1. CaSn2Se3 (space group P-3m1): optB86b-vdW photon energy at which the absorption coefficient reaches 10 μm⁻¹ 1.668 eV, reflectance R at λ = 589 nm 45.66 %, 589 nm refractive index 4.955, k at 589 nm 1.004, 193 nm refractive index 0.929, k at 193 nm 1.720